At the MACE-MPA-0 (machine-learned potential) level, HfTiS4 in P-4m2 shows a C11 of 119.1 GPa, a C12 of 118.5 GPa, a C13 of 56.91 GPa, a C33 of 112.2 GPa and a C44 of -181.1 GPa. According to GGA-PBEsol, ScNaSn in F-43m (remark: doubtful: the cell is unstable against strain in DFT) has a C11 of 30.17 GPa, a C12 of 46.09 GPa and a C44 of 11.22 GPa. At the RPBE level, rock salt tin selenide shows a C11 of 110.3 GPa and a C12 of 11.31 GPa. At the SevenNet-0 (machine-learned potential) level, Li6In5Ga in P3m1 shows a C11 of 42.96 GPa, a C12 of 30.05 GPa, a C13 of 25.01 GPa, a C33 of 47.52 GPa and a C44 of 2.28 GPa. According to GGA-PBEsol, LuYO3 in P3m1 (on the lattice of LaYO3) has a C11 of 154.1 GPa, a C12 of 64.72 GPa, a C13 of 39.52 GPa, a C33 of 113.8 GPa and a C44 of 37.03 GPa. At the GGA-PBE level, CdMg2As2 in P-3m1 (remark: doubtful: the cell is unstable against strain in DFT) shows a C11 of 84.81 GPa, a C12 of 51.86 GPa, a C13 of 30.52 GPa, a C33 of 82.31 GPa and a C44 of 0.69 GPa. According to PET-OMAD-S (machine-learned potential), Sn3Zn2CdS3Se3 in P31m has a C11 of 53.50 GPa, a C12 of 26.25 GPa, a C13 of 25.76 GPa, a C33 of 61.84 GPa and a C44 of -20.01 GPa. At the vdW-DF-C09 level, Ba2LaSbO6 in R-3 shows a C11 of 171.2 GPa, a C12 of 135.9 GPa, a C13 of 87.83 GPa, a C33 of 176.8 GPa and a C44 of 22.48 GPa. At the rigid-ion Morse (force field) level, BaAl2ZrO6 in P4/mmm shows a C11 of 229.9 GPa, a C12 of 232.1 GPa, a C13 of 137.8 GPa, a C33 of 315.4 GPa and a C44 of 106.5 GPa. At the PET-OMat-S (machine-learned potential) level, AgZnH3 in Pm-3m (remark: doubtful: the cell is unstable against strain in DFT) shows a C11 of 57.41 GPa, a C12 of 73.61 GPa and a C44 of -21.30 GPa. At the GGA-PBEsol level, SrSnO2 in P4mm (on the lattice of BaSnO2) shows a C11 of 63.07 GPa, a C12 of 72.65 GPa, a C13 of 22.03 GPa, a C33 of 12.88 GPa and a C44 of 12.83 GPa. According to PET-OMat-S (machine-learned potential), InBN2 in P3m1 has a C11 of -106.7 GPa, a C12 of 431.3 GPa, a C13 of 101.2 GPa, a C33 of 491.6 GPa and a C44 of 40.66 GPa. At the r2SCAN+rVV10 level, SnSb2O6 in R3 shows a C11 of 80.11 GPa, a C12 of 73.75 GPa, a C13 of 10.38 GPa, a C33 of 161.2 GPa and a C44 of 24.01 GPa. At the MACE-MPA-0 (machine-learned potential) level, Pd5Ge2 in R-3m shows a C11 of 169.2 GPa, a C12 of 184.8 GPa, a C13 of 107.3 GPa, a C33 of 113.0 GPa and a C44 of 30.05 GPa. According to SevenNet-l3i5 (machine-learned potential), Ag in Im-3m has a C11 of 78.25 GPa, a C12 of 89.56 GPa and a C44 of 43.86 GPa. At the MACE-MPA-0 (machine-learned potential) level, SnCO4 in P4/nbm shows a C11 of 72.89 GPa, a C12 of 111.8 GPa, a C13 of 38.17 GPa, a C33 of 318.1 GPa and a C44 of 85.40 GPa.